Calculated properties

orthorhombic IrPt2Al3 (space group Fmmm), Ge(Al) (next to 4 Al, 2 Ir and 6 Pt), 1/12 substitution
functional: hybrid DFT (HSE06)
N(E) within ~0.4 eV of EF: 0.179 states/eV per atom

monoclinic ordered Hf0.25Zr0.75IrNi (space group Cm)
functional: r2SCAN-L
remark: doubtful: it includes the strain energy of another functional's geometry
mixing enthalpy with respect to Cmcm HfIrNi and Cmcm ZrIrNi: 0.566 meV per atom

A15 Nb3Al (space group Pm-3n), Cd(Nb), 1/24 substitution
functional: SevenNet-l3i5 (machine-learned potential)
substitution energy E_sub: 1.0 eV

(100)-oriented orthorhombic BaNiO2 surface (space group Cmcm), 11.3 Å thick film
functional: hybrid DFT (HSE06)
remark: doubtful: it includes the strain energy of another functional's geometry
surface energy γ: 1.2 J m-2

(110)-oriented tetragonal Ca3Mg4La surface (space group P4/mmm), 8.3 Å thick film
functional: hybrid DFT (HSE06)
remark: doubtful: it includes the strain energy of another functional's geometry
surface energy γ: 0.7 J m-2

(001)-oriented tetragonal ScFe4Si2 surface (space group P42/mnm), 3.7 Å thick film
functional: HISS
maximum local spin moment: 3.113 μ_B

WRh2Co, (100) film, about 8 Å thick ({0001} on the underlying hexagonal axes), with Ir for the outermost Co
functional: hybrid DFT (HSE06)
calculated bandgap: 0.0 eV

D022 TaAl3
functional: TM
N(E) within ~0.4 eV of EF: 0.185 states/eV per atom

orthorhombic FeAl3Si2 (space group Pbcn), Ge(Si), 1/8 substitution
functional: DFT (PBEsol)
N(E) within ~0.4 eV of EF: 0.264 states/eV per atom

tetragonal MoRu4Al3 (space group P4/mmm), neutral Al(Ru), 32-site supercell
functional: optB88-vdW
remark: doubtful: the average over energy may be far from the value at the Fermi level itself, and can even change the other way
N(E) within ~0.4 eV of EF: 0.360 states/eV per atom

rhombohedral PdCu (space group R-3m)
functional: DFT (r2SCAN)
unit cell dimension a: 2.707 angstrom
lattice constant c: 12.64 angstrom

TiMo3 (space group Fm-3m), (110) surface, 6.6 Å film
functional: DFT-LDA
N(E) within ~0.2 eV of EF: 1.206 states/eV per atom

CoGeO3 (space group C2/c), neutral O vacancy (site 2 of 3), 40-atom cell, from the pure elements
functional: GAM
remark: doubtful: it includes the strain energy of another functional's geometry
E_form: 2.9 eV

tetragonal YbRh2Si2 (space group I4/mmm)
functional: DFT (r2SCAN)
remark: doubtful
N(E) within ~0.4 eV of EF: 2.165 states/eV per atom

rhombohedral Cr2Hf2WC5 (space group R-3m), Mo(W), 1/4 substitution
functional: PBEsol+DMFT
largest screened d-shell local moment in the paramagnetic phase: 1.579 μ_B
largest instantaneous d-shell magnetic moment: 2.379 μ_B

Ti3NbRu4 (space group P4/mmm)
functional: PET-MAD-S 1.6 (machine-learned potential)
C44: 73.04 GPa
ν_VRH: 0.269
isotropic aggregate VP: 5.662 km s⁻¹
polycrystalline shear wave velocity: 3.184 km s⁻¹
Debye temperature derived from elastic moduli: 428.1 K

Ba5SeS3Te (space group Imm2)
functional: DFT-LDA
remark: doubtful: it includes the strain energy of another functional's geometry
E_form: -2.2 eV atom⁻¹

tetragonal Ta2VO6 (space group P42/mnm), Lu(Ta), 1/8 substitution
functional: PBE0
remark: not the ground state
calculated energy gap between occupied and unoccupied states: 0.957 eV
net spin magnetization integrated over the cell: 10 μ_B
maximum local spin moment: 2.222 μ_B

orthorhombic Au5Ag6Cu (space group Immm)
functional: DFT (PBEsol)
E_form: 0.0 eV atom⁻¹

L12 ScIr3 (space group Pm-3m)
functional: DFT (r2SCAN)
volume per atom: 15 A^3/atom

Fe4Al3, (001)-oriented film, approximately 10 Å thick, {100} in cubic notation
functional: HISS
calculated bandgap: 0.0 eV

hexagonal TaCrP (space group P-62m)
functional: rMS-RPBEl
volume per atom: 13 A^3/atom

hexagonal TaCu2 (space group P6/mmm)
functional: DFT (r2SCAN)
N(E) within ~0.2 eV of EF: 0.313 states/eV per atom
avg. Fermi velocity vF: 5.572 10⁵ m/s

tetragonal Na2MnSnSe4 (space group I-4), Cr(Mn), 1/4 substitution
functional: SOGGA
remark: doubtful: it relaxed to a cell whose proportions differ from the given one's by over 8%
net spin magnetization integrated over the cell: 1 μ_B
maximum local spin moment: 4.109 μ_B